DFT results

Q: What does r²SCAN give for Hf4C2SbAs (space group P-6m2)?
A: The average net Bader charge per Hf atom is 1.77 e, the average net Bader charge per C atom is -2.25 e, the average net Bader charge per Sb atom is -1.10 e and the average net Bader charge per As atom is -1.47 e.

Task: estimate the r2SCAN+rVV10 result for Pb6SeS5 (space group C2/m).
Answer: average net Bader charge per Pb atom 1.04 e, average net Bader charge per Se atom -0.95 e and average net Bader charge per S atom -1.05 e

Task: estimate the r²SCAN result for Sr2IrPtZn6 (space group Fm-3m).
Answer: average net Bader charge per Sr atom 1.45 e, average net Bader charge per Ir atom -1.48 e, average net Bader charge per Pt atom -1.51 e and average net Bader charge per Zn atom 0.02 e

Q: What does r2SCAN+rVV10 give for C7H19Cl2IrOP2 (space group Pc)?
A: The average net Bader charge per Ir atom is 0.60 e, the average net Bader charge per H atom is 0.05 e, the average net Bader charge per C atom is -0.45 e, the average net Bader charge per P atom is 2.00 e, the average net Bader charge per O atom is -1.20 e and the average net Bader charge per Cl atom is -0.62 e.

Q: What does r2SCAN+U+rVV10 give for CoMn2O6 (space group C2/m)?
A: The average net Bader charge per Co atom is 1.68 e, the average net Bader charge per Mn atom is 2.00 e and the average net Bader charge per O atom is -0.95 e.

Task: estimate the r2SCAN+rVV10 result for PtO2 (space group R-3m).
Answer: average net Bader charge per Pt atom 1.60 e and average net Bader charge per O atom -0.80 e

Q: What does r²SCAN give for V3Ru3Rh2 (space group Pmmm)?
A: The average net Bader charge per V atom is 1.12 e, the average net Bader charge per Ru atom is -0.53 e and the average net Bader charge per Rh atom is -0.89 e.

Q: What does r²SCAN give for YPtCuGe2 (space group I-4m2)?
A: The average net Bader charge per Y atom is 1.75 e, the average net Bader charge per Pt atom is -1.14 e, the average net Bader charge per Cu atom is 0.01 e and the average net Bader charge per Ge atom is -0.31 e.